First-principles data

monoclinic IrRh5B4 [C2/m, No. 12] by DFT-r2SCAN → electrons per atom (filled shells, Rh 4d) 8.1, band centre from the Fermi level (filled shells, Rh 4d) -3.24 eV, electrons per atom (filled shells, Ir 5d) 7.8, band centre from the Fermi level (filled shells, Ir 5d) -4.02 eV, electrons per atom (filled shells, B 2p) 2.3, band centre from the Fermi level (filled shells, B 2p) -4.82 eV
monoclinic NiGeP [P21/c, No. 14] by DFT-r2SCAN → electrons per atom (filled shells, Ni 3d) 8.8, band centre from the Fermi level (filled shells, Ni 3d) -2.99 eV, electrons per atom (filled shells, Ge 4s) 1.6, band centre from the Fermi level (filled shells, Ge 4s) -8.47 eV, electrons per atom (filled shells, Ge 4p) 2.6, band centre from the Fermi level (filled shells, Ge 4p) -3.98 eV
tetragonal FeCuYRaO5 [P4mm, No. 99] by r2SCAN+U → electrons per atom (filled shells, Y 4d) 1.2, band centre from the valence band top (filled shells, Y 4d) -3.25 eV, electrons per atom (filled shells, Cu 3d) 9.2, band centre from the valence band top (filled shells, Cu 3d) -3.77 eV, electrons per atom (filled shells, Fe 3d) 5.7, band centre from the valence band top (filled shells, Fe 3d) -5.40 eV
rhombohedral MgTe [R-3m, No. 166] by r2SCAN+rVV10 → electrons per atom (filled shells, Te 5s) 1.9, band centre from the valence band top (filled shells, Te 5s) -10.11 eV, electrons per atom (filled shells, Te 5p) 5.3, band centre from the valence band top (filled shells, Te 5p) -1.61 eV
orthorhombic AlHf2Sc2 [Cmcm, No. 63] by DFT-r2SCAN → electrons per atom (filled shells, Sc 3d) 1.9, band centre from the Fermi level (filled shells, Sc 3d) -1.05 eV, electrons per atom (filled shells, Hf 5d) 3.1, band centre from the Fermi level (filled shells, Hf 5d) -1.64 eV, electrons per atom (filled shells, Al 3p) 2.5, band centre from the Fermi level (filled shells, Al 3p) -2.40 eV
triclinic CuPbF6 [P-1, No. 2] by r2SCAN+U → electrons per atom (filled shells, Pb 6s) 0.8, band centre from the valence band top (filled shells, Pb 6s) -7.46 eV, electrons per atom (filled shells, Pb 6p) 0.6, band centre from the valence band top (filled shells, Pb 6p) -4.09 eV, electrons per atom (filled shells, Cu 3d) 9.0, band centre from the valence band top (filled shells, Cu 3d) -2.79 eV
trigonal MnPb2I6 [P-31m, No. 162] by r2SCAN+U+rVV10 → electrons per atom (filled shells, Pb 6s) 2.0, band centre from the valence band top (filled shells, Pb 6s) -6.91 eV, electrons per atom (filled shells, Pb 6p) 1.6, electrons per atom (filled shells, Mn 3d) 5.3, band centre from the valence band top (filled shells, Mn 3d) -3.91 eV, electrons per atom (filled shells, I 5p) 5.3
monoclinic C6H8N2O6 [C2/c, No. 15] by r2SCAN+rVV10 → electrons per atom (filled shells, N 2p) 3.3, band centre from the valence band top (filled shells, N 2p) -3.53 eV
tetragonal SrBa2SbN [P4/mmm, No. 123] by r2SCAN+rVV10 → electrons per atom (filled shells, N 2p) 4.8, band centre from the Fermi level (filled shells, N 2p) -1.29 eV
tetragonal Ni4ZrP2 [P42/mnm, No. 136] by DFT-r2SCAN → electrons per atom (filled shells, Zr 4d) 3.3, band centre from the Fermi level (filled shells, Zr 4d) -3.18 eV, electrons per atom (filled shells, Ni 3d) 8.8, band centre from the Fermi level (filled shells, Ni 3d) -2.30 eV, electrons per atom (filled shells, P 3p) 3.8, band centre from the Fermi level (filled shells, P 3p) -5.47 eV
Ag8In2Al [C2/m] by DFT-r2SCAN → electrons per atom (filled shells, Ag 4d) 9.8, band centre from the Fermi level (filled shells, Ag 4d) -5.10 eV, electrons per atom (filled shells, In 5s) 1.4, band centre from the Fermi level (filled shells, In 5s) -5.75 eV, electrons per atom (filled shells, In 5p) 2.5, band centre from the Fermi level (filled shells, In 5p) -3.04 eV
Cs2TlPCl6 [Fm-3m] by r2SCAN+rVV10 → electrons per atom (filled shells, Cl 3p) 5.5, band centre from the valence band top (filled shells, Cl 3p) -3.93 eV
CaCd2O3 [P-3m1] by DFT-r2SCAN → electrons per atom (filled shells, Cd 4d) 10, band centre from the valence band top (filled shells, Cd 4d) -6.57 eV, electrons per atom (filled shells, O 2p) 5.3, band centre from the valence band top (filled shells, O 2p) -1.76 eV
orthorhombic RhCdKF6 [Imma, No. 74] by DFT-r2SCAN → electrons per atom (filled shells, K 3p) 6.0, band centre from the valence band top (filled shells, K 3p) -12.74 eV, electrons per atom (filled shells, Cd 4d) 9.9, band centre from the valence band top (filled shells, Cd 4d) -6.69 eV, electrons per atom (filled shells, Rh 4d) 7.0, band centre from the valence band top (filled shells, Rh 4d) -1.96 eV
cubic Ga12BaGe4 [Im-3, No. 204] by DFT-r2SCAN → electrons per atom (filled shells, Ge 4s) 1.3, band centre from the Fermi level (filled shells, Ge 4s) -8.59 eV, electrons per atom (filled shells, Ge 4p) 2.9, band centre from the Fermi level (filled shells, Ge 4p) -3.38 eV
rhombohedral RaCs6I8 [R-3, No. 148] by r2SCAN+rVV10 → electrons per atom (filled shells, Cs 5p) 6.0, band centre from the valence band top (filled shells, Cs 5p) -7.15 eV, electrons per atom (filled shells, I 5p) 5.8, band centre from the valence band top (filled shells, I 5p) -0.66 eV